First-principles data

## bare monoclinic HfO2(-111), F atom (in F5W; bonded to W, and to Hf of the surface; F-W 2.13 Å, F-surface Hf 2.17 Å) of the adsorbed product of the step WF6 → WF5* + F*, coverage 0.76 per nm²
r2SCAN ΔSCF on r2SCAN+rVV10 geometries results
remark: not checked against measurements; the product may have lower forms
core-level F 1s binding-energy shift (relative to F bonded to W in gaseous WF6): -3.01 eV
initial-state part of the F 1s shift (relative to F bonded to W in gaseous WF6): -1.66 eV
final-state (screening) part of the F 1s shift (relative to F bonded to W in gaseous WF6): -1.35 eV

## the reaction Ir(C2H4)2(Cp)* → Ir(C2H4)(Cp)* + C2H4* on Ir(111) precovered with 5.6 CO per nm², 1.61 nm² cell
RPBE//rev-vdW-DF2 results
remark: DFT didn't follow the whole path; the reactant is unbound in this method, so this means little
activation barrier from the adsorbed reactant: 2.66 eV